Simulation summary

Formula & Symmetry & Method & Onset of direct absorption at 1 per μm [eV] & Computed onset above band gap [eV] & Onset of direct absorption at 10 per μm [eV] & Direct absorption at 589 nm [per μm] & Efficiency of an ideal solar cell 0.5 μm thick by direct absorption [%] \\
\hline
Yb(CO3)(OH) & P2_12_12_1 & r2SCAN shifted to the HSE06 gap & 4.49 & 0.01 & 4.57 & 0.00 & 0.0 \\
NaSr2AcO4 & P2/m & r2SCAN shifted to the HSE06 gap & 4.62 & 0.57 & 5.45 & 0.00 & 0.0 \\
FeThBr6 & C2/c & r2SCAN+U+rVV10 shifted to the HSE06 gap & 4.20 & 0.55 & 4.61 & 0.00 & 0.1 \\
CsTl2ZnBr5 & I4/mcm & r2SCAN+rVV10 shifted to the HSE06 gap & 4.15 & 0.16 & 4.49 & 0.00 & 0.0 \\
K2Zn2Be2Si3O11 & Imma & r2SCAN shifted to the HSE06 gap & 6.13 & 0.59 & 6.93 & 0.00 & 0.0 \\
C12H10O12Pb3 & C2/c & r2SCAN shifted to the HSE06 gap+SOC & 5.01 & 0.02 & 5.24 & 0.00 & 0.0 \\
Cs3P2Cl9 & P-3m1 & r2SCAN+rVV10 shifted to the HSE06 gap & 2.84 & 0.10 & 3.10 & 0.00 & 6.1 \\
ScIn(AsO4)2 & I-4m2 & r2SCAN shifted to the HSE06 gap & 5.41 & 0.55 & 6.04 & 0.00 & 0.0 \\
RbBaPuCl6 & P-31c & r2SCAN+rVV10 shifted to the HSE06 gap & 5.95 & 2.25 & 6.25 & 0.00 & 0.0 \\
Cs4CaCl6 & R-3c & r2SCAN+rVV10 shifted to the HSE06 gap & 6.38 & 0.03 & 7.06 & 0.00 & 0.0 \\
MgNiCl4 & Imma & r2SCAN+U shifted to the HSE06 gap & 4.57 & 0.16 & 5.01 & 0.00 & 0.0 \\
Mg2Al2Te2Se3 & P-3m1 & r2SCAN+rVV10 shifted to the HSE06 gap & 3.02 & 0.44 & 3.75 & 0.00 & 3.4 \\
NaLuMo2O8 & I-4 & r2SCAN shifted to the HSE06 gap & 4.63 & 0.12 & 5.09 & 0.00 & 0.0 \\
NaMg4Os2H13 & P6_3/mmc & r2SCAN shifted to the HSE06 gap & 4.83 & 0.29 & 5.40 & 0.00 & 0.0 \\
Cs2U3PuO12 & R-3m & r2SCAN shifted to the HSE06 gap & 3.25 & 0.04 & 4.76 & 0.00 & 1.6 \\
CaAgAlF6 & P-31c & r2SCAN shifted to the HSE06 gap & 6.29 & 1.10 & 8.72 & 0.00 & 0.0 \\
C17H15FO3S & P-1 & r2SCAN+rVV10 shifted to the HSE06 gap & 4.10 & 0.02 & 4.16 & 0.00 & 0.0 \\
CsCeHgS3 & Cmcm & r2SCAN+rVV10 shifted to the HSE06 gap & 3.37 & 0.50 & 5.18 & 0.00 & 0.9 \\
Mg2BN2Cl & Pbca & r2SCAN shifted to the HSE06 gap & 6.11 & 1.06 & 6.70 & 0.00 & 0.0 \\
BaAg2Pa2O7 & Immm & r2SCAN shifted to the HSE06 gap & 3.18 & 0.33 & 4.35 & 0.00 & 3.6 \\
C8H8O & P2_1/c & r2SCAN+rVV10 shifted to the HSE06 gap & 4.45 & 0.14 & 4.85 & 0.00 & 0.0 \\
Ba3Be2[B4O9(OH)](BO3) & Cm & r2SCAN shifted to the HSE06 gap & 6.12 & 0.93 & 7.39 & 0.00 & 0.0 \\
Ti3O5(SeO3) & P1 & r2SCAN shifted to the HSE06 gap & 4.21 & 0.27 & 4.44 & 0.00 & 0.0 \\
RbPbNbS4 & P2_1/m & r2SCAN+rVV10 shifted to the HSE06 gap & 3.12 & 0.18 & 3.26 & 0.00 & 3.0 \\
Ra2Al2O5 & Ima2 & r2SCAN shifted to the HSE06 gap & 4.07 & 0.13 & 5.19 & 0.00 & 0.0 \\
lead metavanadate & C2/m & r2SCAN+rVV10 shifted to the HSE06 gap & 3.40 & 0.04 & 3.44 & 0.00 & 1.7 \\
Rb4CdBr6 & R-3c & r2SCAN+rVV10 shifted to the HSE06 gap & 4.69 & 0.19 & 5.13 & 0.00 & 0.0 \\
CsBe2SbBr8 & R-3 & r2SCAN+rVV10 shifted to the HSE06 gap & 3.61 & 0.10 & 3.62 & 0.00 & 0.8 \\
SrCdP4O12 & P2_1/c & r2SCAN shifted to the HSE06 gap & 7.02 & 0.41 & 7.87 & 0.00 & 0.0 \\
Sr2Ca(BO3)2 & C2/m & r2SCAN shifted to the HSE06 gap & 6.86 & 1.17 & 7.44 & 0.00 & 0.0 \\
Sr2Mn(BO3)2 & C2/m & r2SCAN+U shifted to the HSE06 gap & 5.59 & 0.77 & 6.61 & 0.00 & 0.0 \\
C5H6ClN3O3 & P21/c & r2SCAN+rVV10 shifted to the HSE06 gap & 3.76 & 0.07 & 3.97 & 0.00 & 0.4 \\